- gaseous Cr(CO)4(PH3), name: tetracarbonyl(phosphine)chromium: ωB97X-D3(BJ) zero-point vibrational energy (ZPVE) 1.698 eV
- free-standing rock-salt (Fm-3m) GaN(100) slab with 8 cation layers, 2×2 surface unit cell, area 36 Å², H2O adsorbed on both sides, 3 on each: r²SCAN+rVV10 (remark: not checked against measurements; it may have no barrier to the lower form; only metastable) avg. bond length of surface N (CN = 5) 2.05 angstrom, mean net Bader charge of surface N coordinated to 5 metal atoms -1.67 e, mean cation–NH2 bond distance for 1-fold coordinated NH2 at the surface 1.92 angstrom, mean Bader charge qB of surface NH2 ligands bound to 1 metal centre -0.56 e, mean cation–NH3 bond distance for 1-fold coordinated NH3 at the surface 2.04 angstrom, mean Bader charge qB of surface NH3 ligands bound to 1 metal centre 0.13 e
- interstitial O near the interface of Hf0.5Zr0.5O2/SiO2 on Si(001), 0.1 Å into the amorphous Hf0.5Zr0.5O2 from interface 2, the first interface of SiO2 with Hf0.5Zr0.5O2, bonded to 1 Si + 2 Zr at charge 0, bonded to 1 Si + 2 Zr at charge -2, Fermi level at the VBM of Si, against O2 molecules: HISS (remark: one site in one model; the defect moves or rebonds away from this site; not checked against measurements) formation energy of the defect with charge q = 0 1.12 eV
- reduced-density amorphous InGaZnO4 (ρ = 5.24 g cm⁻³), Ga atom (bonded to 4 O; to 5 O without the defect; 1.95 Å from the defect) at an O vacancy (charge +2; the missing O was bonded to 1 In and 2 Ga; nearest metals Ga at 2.0 Å, In at 2.6 Å, Zn at 2.8 Å, Ga at 2.8 Å and Ga at 3.2 Å): r²SCAN (remark: such values missed their lab check; a learned potential made the glass; includes a lasting rearrangement of the glass) ⁷¹Ga quadrupole coupling C_Q (eQV_zz/h) 8.9 MHz, EFG asymmetry parameter η 0.55
- α-Ge, substitutional Na, net charge -3, off-centre Na in the optimised geometry, akin to an interstitial with an adjacent vacancy, scattering by mobile carriers omitted: r²SCAN + T-matrix and Boltzmann transport (remark: this method missed its lab check on dopants that give free carriers; rough, as it's largely extrapolated to long waves; rough, as an atom is too loosely held to be harmonic) κph (T = 300 K, n_def = 1 × 10²¹ cm⁻³) 7.83 W m⁻¹ K⁻¹
- substitutional phosphorus on the nitrogen sublattice of an unsupported β-ZrNCl monolayer: r²SCAN+rVV10 (remark: one charge is never the lowest in HSE06 (negative U); such values missed their lab check) transition level ε(+/2+) measured from the VBM 1.31 eV, transition level ε(+/2+) measured down from the CBM 0.88 eV, (+2/+1) charge transition level relative to the vacuum level -5.63 eV, transition level ε(0/+) measured from the VBM 0.42 eV, transition level ε(0/+) measured down from the CBM 1.77 eV, (+1/0) charge transition level relative to the vacuum level -6.53 eV
- CuAu-I ordered InGaAs2 [P-4m2], As-on-Ga antisite, spin magnetic moments of 0 and 1 μB in charge states +2 and +1, respectively: HISS (remark: such barriers missed their lab check, and real ones can be far lower) classical barrier for electron capture at charge state +2 (configuration-coordinate diagram) 0.13 eV, Marcus barrier height for electron trapping at the defect with charge +2 0.12 eV, ΔEb for hole capture, q = +1 (classical, from potential energy curves along the configuration coordinate) 0.09 eV, Marcus barrier for hole capture in charge state +1 0.08 eV
- rutile-structured TiO2 with Ga-for-Ti and Cl-for-O substitutions (1 and 1, respectively, per 16-f.u. supercell), most stable of the configurations tested, unstressed, monoclinic Cm, axes as in ideal rutile with a ≤ b: LDA (remark: the same calculation in r2SCAN+rVV10 missed its lab check; the rutile cell can't hold a distortion that may lower it; the cell is polar, so this may be a frozen ferroelectric's response; undoped rutile TiO2 comes out much too soft) soft-mode frequency along the a axis 66 cm-1, ω_soft (E ∥ b) 66 cm-1, frequency of the c-polarised soft phonon 50 cm-1, soft-mode fraction of the ionic dielectric constant along a 0.18, soft-mode fraction of the ionic dielectric tensor component ε_ion,bb 0.18, fractional soft-mode contribution to ε_ion along c 0.68
- isolated Cu(ads) on biaxially strained Al(111) (ε = −1.5%, compressive): PBEsol (remark: not checked against measurements) lowest-barrier direction's hop activation energy 0.025 eV, activation energy for adatom exchange with a surface atom 0.561 eV
- polar Pca2₁ HfO2 containing Mg on 6.25% of cation sites together with compensating O-site vacancies on 3.12% of O sites, film orientation (111), biaxial strain +2%, one Hf30Mg2O62 SQS, switching path: uniform, via Pbcm, oxygen through the cation planes: HSE06 on r²SCAN+rVV10 geometries theoretical electronic band gap (at the transition state) 4.8 eV
- amorphous In-Ga-Zn-O (In:Ga:Zn = 3:1:1), O atom (bonded to 3 Ga; 3.03 Å from the defect) at an O vacancy holding one H (charge -1; as H on metal; the missing O was bonded to 2 In and 2 Zn; nearest metals Zn at 1.7 Å, Zn at 1.9 Å, In at 2.4 Å, Zn at 2.5 Å and Ga at 3.2 Å): r²SCAN (remark: such values missed their lab check; a learned potential made the glass; it may ionize in a larger cell; metals trap two of the electrons, and in HSE06 such forms are almost never as stable as charge +1; includes a lasting rearrangement of the glass) ¹⁷O quadrupole coupling C_Q (eQV_zz/h) 6.05 MHz, EFG asymmetry parameter η 0.05
- α-cristobalite SiO2(101) with 4.9 single silanols per nm², reaction Ge-O-H* + Sn(NMe2)4 → Ge-O-Sn(NMe2)3* + HNMe2 (next cycle's ligand exchange; following O-H* + GeCl4 → O-GeCl3* + HCl and then O-GeCl3* + H2O → O-GeCl2(OH)* + HCl and then O-GeCl2(OH)* + H2O → O-GeCl(OH)2* + HCl and then O-GeCl(OH)2* + H2O → O-Ge(OH)3* + HCl; the grafted Ge is bonded to one O of the surface), 1.63 nm² cell: HSE06-D3(BJ)//r²SCAN+rVV10 with a ωB97M-V cluster correction (remark: not checked against measurements) binding energy of the reactant to the surface (negative if bound) -1.58 eV, E(separated products) − E(separated reactants) -1.16 eV, relative energy of the adsorbed product state before desorption (separated reactants = 0) -1.94 eV, energy of desorption of the volatile reaction product 0.77 eV
- β-Si3N4(0001) with 6.0 NH2 and 6.0 NH per nm², band of the Si-N stretch of NH2 bonded to Si (mixed with the motion of the slab's own bonds; 6 modes per cell) at the reacting site before the step N-MoF5* + NH3 → N-MoF4(NH2)* + HF (earlier: MoF6 binds at N-H and loses F as HF; one surface proton had also moved), 1.5 nm² cell: r²SCAN+rVV10 mean internuclear distance r of the bonds taking part in the stretch 1.713 angstrom, Cartesian force constant of the bonded pair projected onto the bond axis 21.9 eV/Å²
- baddeleyite (ZrO2), Ga on the Zr site, charge +1, spin 1, about C1 symmetry, nucleus: O with 3 Zr at 2.03 to 2.18 Å, 2.89 Å from the atom with the most spin: PBEsol on HSE06 geometries (remark: a lower, rearranged state exists) a_iso(¹⁷O) -1.56 MHz, ¹⁷O anisotropic HFCC A_aniso (A∥ = A_iso + 2A_aniso) -3.62 MHz, ¹⁷O NQCC -1.04 MHz, Voronoi spin population of the atom 0.045 electrons
- surface reaction CH3NH(a) → CH3N(a) + H(a) on the Si termination of HfSi(210) (unit cell axes b < c < a): optB88-vdW//rev-vdW-DF2 (remark: not checked against measurements) energy of reaction with all species adsorbed separately -0.65 eV
- alpha-Al2O3 [R-3c], Ni in an interstitial position, net charge +3, spin state S = 1/2, defect symmetry ~Ci: PBEsol on HSE06 geometries total aluminum spin population 0.01 electrons, total nickel spin population 0.67 electrons, total oxygen spin population 0.32 electrons